DFT results

With HSE06 hybrid DFT, we obtain for the (100) surface of Cs₂SrPb₂Se₄ (C2/m) (8.3-Å-thick slab) an average nearest-neighbor distance of 3.011 Å, an extent of the slab's atomic coordinates along the surface normal of 6.524 Å and a shortest interatomic distance of 2.794 Å.